With LAK on r2SCAN geometries, we obtain for an O atom (bonded to 2 In and 2 Ga; 3.42 Å from the defect) at interstitial H (charge -1; as a hydroxyl; nearest metals In at 2.4 Å, In at 2.5 Å, In at 2.5 Å, In at 2.9 Å and Ga at 3.2 Å) in amorphous In-Ga-O with In:Ga = 2:1 (remark: such values missed their lab check; a learned potential made the glass; it may ionize in a larger cell; metals trap two of the electrons, and in HSE06 such forms are almost never as stable as charge +1; includes a lasting rearrangement of the glass) an oxygen-17 quadrupolar coupling C_Q of -2.15 MHz.
With r2SCAN with semicore states, we obtain for an O atom (bonded to 3 Ga at 1.83 to 2.00 Å) in amorphous In-Ga-O with In:Ga = 1:2 (defect-free quenched configuration #3) (remark: such values missed their lab check; a learned potential made the glass) an oxygen-17 quadrupolar coupling C_Q of 5.61 MHz.
With HSE06 on r2SCAN geometries, we obtain for an O atom (bonded to 1 Ga and 2 Zn; 3.51 Å from the defect) at an O vacancy holding one H (charge -1; as H on metal; the missing O was bonded to 1 Ga and 2 Zn; nearest metals Zn at 1.4 Å, Ga at 1.6 Å, Zn at 2.3 Å, Zn at 3.2 Å and Zn at 3.3 Å) in amorphous Ga-Zn-O with Ga:Zn = 1:2 (remark: such values missed their lab check; a learned potential made the glass; metals trap two of the electrons, and in HSE06 such forms are almost never as stable as charge +1) an oxygen-17 quadrupolar coupling C_Q of 3.74 MHz.
Calculations on an O atom (bonded to 1 In and 2 Ga at 1.86 to 2.16 Å) in a-In–Ga–Zn–O with cation ratio In:Ga:Zn = 2:3:1 (defect-free quenched configuration #7) with LAK on r2SCAN geometries (remark: such values missed their lab check; a learned potential made the glass) yield an oxygen-17 quadrupolar coupling C_Q of 5.14 MHz.
Calculations on an O atom (bonded to 2 In and 2 Zn; 3.99 Å from the defect) at interstitial H (charge -1; as a hydroxyl; nearest metals Zn at 2.4 Å, Zn at 2.6 Å, In at 2.7 Å, In at 2.8 Å and In at 2.8 Å) in amorphous In-Zn oxide (In:Zn = 2:1) with HSE06 on r2SCAN geometries (remark: such values missed their lab check; a learned potential made the glass; it may ionize in a larger cell; metals trap two of the electrons, and in HSE06 such forms are almost never as stable as charge +1; the sign means little, as η is near 1) yield an oxygen-17 quadrupolar coupling C_Q of -2.33 MHz.
Calculations on an O atom (neighbours Ga at 1.80 Å (which has 4 O), In at 2.04 Å (5 O), In at 2.13 Å (4 O); 2.54 Å from the defect) at interstitial H (charge -1; as H on metal; nearest metals Zn at 1.8 Å, In at 1.9 Å, Ga at 2.6 Å, Ga at 3.0 Å and In at 3.0 Å) in a-In–Ga–Zn–O with cation ratio In:Ga:Zn = 3:2:1 with r2SCAN (remark: such values missed their lab check; a learned potential made the glass; usually not the lowest form at this charge) yield an oxygen-17 quadrupolar coupling C_Q of 4.73 MHz and a quadrupole asymmetry parameter η of 0.39.
With r2SCAN with semicore states, we obtain for an O atom (bonded to 2 In, 1 Ga and 1 Zn at 1.88 to 2.26 Å) in a-In–Ga–Zn–O with cation ratio In:Ga:Zn = 2:1:3 (defect-free quenched configuration #5) (remark: such values missed their lab check; a learned potential made the glass; the sign means little, as η is near 1) an oxygen-17 quadrupolar coupling C_Q of -1.89 MHz.
Calculations on an O atom (bonded to 2 In and 2 Zn; to 3 In and 2 Zn without the defect; 3.26 Å from the defect) at an O vacancy (charge +2; the missing O was bonded to 1 In and 3 Zn; nearest metals Zn at 2.3 Å, In at 2.3 Å, Zn at 2.6 Å, Zn at 2.7 Å and Zn at 2.7 Å) in amorphous In-Zn-O with In:Zn = 1:3 with HSE06 on r2SCAN geometries (remark: such values missed their lab check; a learned potential made the glass) yield an oxygen-17 quadrupolar coupling C_Q of 0.98 MHz.
Calculations on an O atom (bonded to 3 Ga; 2.86 Å from the defect) at an O vacancy (charge +2; the missing O was bonded to 3 Ga; nearest metals Ga at 1.8 Å, Ga at 1.9 Å, Ga at 3.3 Å, Ga at 3.5 Å and Ga at 3.6 Å) in amorphous In-Ga-O with In:Ga = 1:5 with r2SCAN (remark: such values missed their lab check; a learned potential made the glass; includes a lasting rearrangement of the glass) yield an oxygen-17 quadrupolar coupling C_Q of 5.86 MHz and a quadrupole asymmetry parameter η of 0.66.
Calculations on an O atom (bonded to 4 In at 2.12 to 2.37 Å) in a-In–Ga–Zn–O with cation ratio In:Ga:Zn = 3:1:1 (defect-free quenched configuration #7) with r2SCAN with semicore states (remark: such values missed their lab check; a learned potential made the glass) yield an oxygen-17 quadrupolar coupling C_Q of -2.12 MHz.
With r2SCAN, we obtain for an O atom (bonded to 3 Ga; 1.63 Å from the defect) at an O vacancy holding two H (charge +2; as one H on metal and a hydroxyl; the missing O was bonded to 3 Ga; nearest metals Ga at 1.6 Å, Ga at 2.6 Å, Ga at 3.0 Å, Ga at 3.3 Å and Ga at 3.3 Å) in amorphous Ga-Zn oxide (Ga:Zn = 5:1) (remark: such values missed their lab check; a learned potential made the glass) an oxygen-17 quadrupolar coupling C_Q of 3.20 MHz and a quadrupole asymmetry parameter η of 0.78.
Calculations on an O atom (bonded to 1 In and 3 Ga; 1.83 Å from the defect) at an O vacancy (charge +2; the missing O was bonded to 1 In and 2 Ga; nearest metals In at 2.2 Å, Ga at 2.4 Å, Ga at 2.8 Å, Ga at 2.9 Å and Zn at 3.0 Å) in a-In–Ga–Zn–O with cation ratio In:Ga:Zn = 1:3:2 with HSE06 on r2SCAN geometries (remark: such values missed their lab check; a learned potential made the glass) yield an oxygen-17 quadrupolar coupling C_Q of 1.73 MHz.